First-principles data

Calculations on an iron interstitial defect (Fe_i) in ferroelectric LiTaO3 with HSE06 hybrid DFT (remark: a lower state may be missing; less sure for a partly filled d or f shell; a charge may not be stable; an unsure finite-size correction; the carriers may be the host's own; the host's gap is unsure; the guest may have taken a host atom's site; this method missed its lab check) yield a transition level above valence band (+6/+5) of 0.18 eV and a transition level below conduction band (+6/+5) of 5.25 eV.
Calculations on diffusion of the interstitial C along the coincidence interface of C54 TiSi2(001) with Ru(0001) (matched at 1:3 surface cells, rotated by 29.9°, Ru strained by 2% and 1.4%, with a the shortest axis and c the longest) with r2SCAN meta-GGA (remark: this method missed its lab check; an idealized interface) yield a segregation energy from the same defect in bulk TiSi2 (negative if bound) of -0.72 eV.
With PBEsol on r2SCAN+rVV10 geometries, we obtain for a shorted capacitor of polar (Pca21) HfO2 (001) between Ti-ended TiN(111) electrodes (8 cation planes thick, rock-salt TiN strained to fit the film, abrupt single-domain model, polarization counted from cubic fluorite, with 1/2 O removed and 1/2 F added for each outermost cation at its top interface, polarized away from the top interface) (remark: the same calculation in HSE06 missed its lab check) an electron barrier (interface that the polarization points away from) of 1.14 eV, an electron barrier (interface that the polarization points toward) of 1.12 eV, a hole barrier (interface that the polarization points away from) of 3.24 eV and a hole barrier (interface that the polarization points toward) of 3.27 eV.
Calculations on Te on O's site in alpha-Al2O3 (space group R-3c) (net spin 0 μB at charge +6 and 1 μB at charge +5) with HSE06 hybrid DFT (remark: it has rearranged away from the named sites; the same atoms are lower as another defect; an unsure charge correction) yield a mass-weighted displacement ΔQ between the charge states (+6/+5) of 4.28 amu^½ Å and a largest displacement of an atom between the charge states (+6/+5) of 0.31 Å.
Calculations on SiCl4* → SiCl3* + Cl* on NiSi(111) (Ni/Si-terminated) with 1.3 nm⁻² of preadsorbed N,N'-diisopropylacetamidinate (1.54 nm² cell, iPr-amd: N,N'-diisopropylacetamidinate) with harmonic transition-state theory on r2SCAN+rVV10//rev-vdW-DF2 (remark: the same calculation in rev-vdW-DF2 missed its lab check on clean surfaces' barriers; DFT didn't follow the whole path; may be too fast, as any rise to the separated fragments isn't counted) yield a log10 of the forward rate constant in s⁻¹ (200 °C) of 6.6, a log10 of the forward rate constant in s⁻¹ (300 °C) of 7.5, a log10 of the forward rate constant in s⁻¹ (400 °C) of 8.2 and a log10 of the reaction probability per collision from the gas (300 °C, if the layer doesn't block it) of -4.4.
With r2SCAN meta-GGA, we obtain for an O atom (bonded to 4 In; 3.31 Å from the defect) at an O vacancy with one H 3.8 Å away (charge -1; as H on metal; the missing O was bonded to 1 Ga and 2 Zn; the metals nearest to the vacant site are In at 1.6 Å, In at 1.8 Å, Zn at 1.9 Å, Zn at 3.5 Å and In at 3.6 Å) in non-crystalline In–Ga–Zn oxide with [In]:[Ga]:[Zn] = 5:1:3 (remark: not checked against measurements; a learned potential made the glass; it may ionize in a larger cell; metals trap two of the electrons, and in HSE06 such forms are almost never as stable as charge +1; without the cell's charged background, about 0.2 eV higher per unit of positive charge; with the core hole its sign may differ) an initial-state O 1s binding-energy shift (relative to its element's mean in the defect-free film) of -0.17 eV and an initial-state O 1s binding-energy shift (relative to the same atom without the defect) of -0.07 eV.
Calculations on SiH4 adsorbed on Ru(10-15) precovered with 2.4 Me-amd per nm² (1.69 nm² cell, Me-amd: N,N'-dimethylacetamidinate) with rev-vdW-DF2 (remark: an adsorbed state may be short-lived; only a state on top of the layer, and a chemisorbed one may have been missed; it may split as it lands) yield a net Bader charge on the adsorbate of -0.02 e, a work function change on adsorption of 0.11 eV and a highest harmonic wavenumber of the adsorbate of 2176 cm-1.
Calculations on the band of the P-H stretch of PH2 bonded to Ge (2 modes per cell) at the reacting site after the step PH3(g) → PH2* + H* (at two bonded surface atoms (bare Ge and bare Ge)) on otherwise H-saturated Si(110) surface (1.3 nm² cell) with rev-vdW-DF2 (remark: the product may have lower forms) yield a harmonic wavenumber (intensity-weighted mean) of 2291 cm-1.
Calculations on a surface Si atom (bonded to 4 Ti and 2 Si, and to C of the adsorbate; level with the adsorbate-free surface's top heavy atom; one of 2 alike) beside reacted CF2 (split into CF (on Si and Ti) and F (on Ti)) on clean C54-TiSi2(001) slab (coverage 0.64 per nm²) with RPBE ΔSCF on r2SCAN+rVV10 geometries (remark: its lab check passed, but had no case like this; the thin slab distorts; the surface is metastable, as it has a lower form; other products may be lower) yield a core-level Si 2p3/2 binding energy (from the Fermi level, calibrated to one measured line) of 99.40 eV and a core-level Si 2p3/2 binding-energy shift (relative to the substrate's own line) of 0.32 eV.
With DFT (PBEsol), we obtain for the band of the O-H stretch of hydrogen-bonded OH bonded to Si (3 modes per cell) at the reacting site after the step O-H* + HfCl4 → O-HfCl3* + HCl on (0001) surface of α-quartz SiO2 bearing 9.7 geminal silanols per nm² (1.4 nm² cell) (remark: the product may have lower forms) a mean length of the stretching bonds of 1.005 Å.
Calculations on the reaction OH* + tBuOH → OtBu* + H2O (surface group's replacement) on monoclinic HfO2(-111) hydroxylated to 2.3 terminal OH/nm² and 2.3 bridging OH/nm² (1.31 nm² cell) with r2SCAN+rVV10 yield a zero-point correction to the activation barrier (from the adsorbed state) of -0.12 eV, a zero-point correction to the transition-state energy (relative to the separated reactants) of -0.09 eV, a zero-point correction to the adsorption energy before reaction of 0.03 eV and a zero-point correction to the reaction energy (from the separated reactants to the separated products) of -0.11 eV.
Calculations on gaseous HfF4(thf) (name: tetrafluoro(tetrahydrofuran)hafnium) with binary-encounter-Bethe (BEB) theory on G0W0 levels//ωB97X-D3(BJ) (remark: not checked against measurements) yield a peak total electron-impact ionization cross section of 19.9 Å² and an electron energy at the peak of the ionization cross section of 96 eV.
With DFT (PBEsol), we obtain for Ni solute at the Σ9 (114)[1-10] STGB in bcc W (1.17 solute atoms per nm²) (remark: the same calculation in r2SCAN missed its lab check) a segregation energy from its most stable site in bulk W (negative if bound) (most stable site) of -1.62 eV.
Calculations on CHNH(ads) → CH(ads) + NH(ads) on Ni2Al3(10-11) with Al termination with rev-vdW-DF2 yield a C-N distance in the transition state (breaking bond) of 2.43 Å, a magnitude of the transition state's imaginary frequency (rigid slab) of 389 cm-1, a net Bader charge on the adsorbate in the transition state of -2.77 e and a zero-point correction to the forward barrier of -0.11 eV.
With PBEsol ΔSCF on r2SCAN+rVV10 geometries, we obtain for a C atom (in C2H7NSi; bonded to 3 H and N; one of 2 alike) of reacted SiH3(NMe2) (split into C2H7NSi (on Ir and O), H (on Ir) and OH (with O from the slab, with no bond to the surface)) on (2×2)-O_fcc/Ir(111) at θ_O = 0.25 (coverage 0.98 per nm²) (remark: not checked against measurements; other products may be lower) a core-level C 1s binding-energy shift (relative to C bonded to 3 H and N in gaseous SiH3(NMe2), after adding the adsorbate-free surface's work function) of -0.95 eV.
Calculations on an O atom (bonded to 2 In and 1 Ga; 2.97 Å from the defect) at interstitial H (charge +1; as a hydroxyl; nearest metals Ga at 2.5 Å, In at 2.7 Å, In at 2.7 Å, Ga at 2.8 Å and In at 3.1 Å) in amorphous InGaO_x (In/Ga = 1/1) with LAK on r2SCAN geometries (remark: such values missed their lab check; a learned potential made the glass) yield a quadrupole coupling C_Q of ¹⁷O of 4.22 MHz.
Calculations on the Ag solute atom at the (111) surface of Co (space group No. 225) (unreconstructed, with the B step (close-packed, with a triangular microfacet), on the vicinal (332) surface with terraces 11.3 Å wide, one Ag per 7.3 Å of step, with Ag in place of a top-layer Co atom at the step's foot) with DFT (PBEsol) yield a height above the unrelaxed step edge of -1.80 Å, an offset from the unrelaxed step edge towards the lower terrace of 0.83 Å and a shortest Ag-Co distance of 2.49 Å.
With r2SCAN meta-GGA, we obtain for an aluminum interstitial defect (Al_i) in ZrSiO4 (space group No. 141) a distance from the Al atom to its nearest neighbour, O (charge +3) of 1.82 Å, a distance from the Al atom to its nearest neighbour, O (charge +1) of 1.69 Å and a distance from the Al atom to its nearest neighbour, O (charge 0) of 1.70 Å.
Calculations on a sulfur atom occupying a tellurium lattice site (S_Te) in Bi3SbTe6 (space group No. 166) (an ordered alloy, on the 6c site with 3 Bi neighbours at a mean 3.07 Å) with r2SCAN+rVV10 yield a Bader charge of the S atom (defect charge 0) of -0.82 e.
Calculations on an In atom (with a share of the trapped electrons; neighbours O at 2.11, 2.21, 2.30 and 2.38 Å; nearest metal Zn at 2.86 Å; 1.42 Å from the defect) at an O vacancy with one H 4.1 Å away (charge -1; as H on metal; the missing O was bonded to 1 In and 3 Zn; the metals nearest to the vacant site are In at 1.4 Å, Zn at 1.8 Å, Zn at 2.1 Å, Zn at 2.7 Å and Zn at 3.3 Å) in amorphous InZnO_x (In/Zn = 1/3) with r2SCAN ΔSCF (remark: not checked against measurements; a learned potential made the glass; it may ionize in a larger cell; metals trap two of the electrons, and in HSE06 such forms are almost never as stable as charge +1; without the cell's charged background, about 0.2 eV higher per unit of positive charge) yield a core-level In 3d binding-energy shift (relative to its element's mean in the defect-free film) of -0.54 eV.
Calculations on the bimolecular oxidative-addition reaction between RhCl3(g) and Cl2(g) producing RhCl5(g) with ωB97M-V//ωB97X-D3(BJ) yield a Eckart tunneling factor at the highest transition state (100 °C, triplet path) of 1.3, a Eckart tunneling factor at the highest transition state (200 °C, triplet path) of 1.2, a Eckart tunneling factor at the highest transition state (300 °C, triplet path) of 1.1 and a Eckart tunneling factor at the highest transition state (400 °C, triplet path) of 1.1.
With transition-state theory with Eckart tunneling on CCSD(T)//ωB97X-D3(BJ), we obtain for the gas-phase reaction Sn(OH)3Cl + H2O → Sn(OH)4 + HCl (remark: the same calculation in ωB97M-V missed its lab check on rates; its basis overbinds saddles with such heavy atoms, so the barrier is probably too low) a log10 of the rate constant in cm³ molecule⁻¹ s⁻¹ (100 °C, high-pressure limit) of -20.4, a log10 of the rate constant in cm³ molecule⁻¹ s⁻¹ (200 °C, high-pressure limit) of -19.1, a log10 of the rate constant in cm³ molecule⁻¹ s⁻¹ (300 °C, high-pressure limit) of -18.2 and a log10 of the rate constant in cm³ molecule⁻¹ s⁻¹ (400 °C, high-pressure limit) of -17.6.
Calculations on an O atom (bonded to 1 In, 1 Ga and 2 Zn; 3.29 Å from the defect) at an O vacancy with one H 4.0 Å away (charge -1; as H on metal; the missing O was bonded to 2 In and 2 Zn; the metals nearest to the vacant site are In at 1.3 Å, In at 1.7 Å, In at 2.8 Å, Zn at 3.8 Å and Ga at 3.8 Å) in non-crystalline In–Ga–Zn oxide with [In]:[Ga]:[Zn] = 3:1:2 with r2SCAN meta-GGA (remark: not checked against measurements; a learned potential made the glass; metals trap two of the electrons, and in HSE06 such forms are almost never as stable as charge +1; without the cell's charged background, about 0.2 eV higher per unit of positive charge; with the core hole its sign may differ) yield an initial-state O 1s binding-energy shift (relative to its element's mean in the defect-free film) of 0.21 eV and an initial-state O 1s binding-energy shift (relative to the same atom without the defect) of 0.10 eV.
Calculations on the germanium-vacancy pair (Ge_Al–V_N) in wurtzite AlN (space group No. 186) (charge -3, spin 1/2, about Cs symmetry, nucleus: Al with 3 N at 1.90 to 1.93 Å and 1 Ge at 2.34 Å, 2.34 Å from the atom with the most spin, mean of 2 alike) with HSE06 hybrid DFT (remark: the isotropic part lacks core polarization) yield a principal ²⁷Al hyperfine value (smallest in size) of 91.1 MHz, a principal ²⁷Al hyperfine value (middle in size) of 93.3 MHz and a principal ²⁷Al hyperfine value (largest in size) of 121 MHz.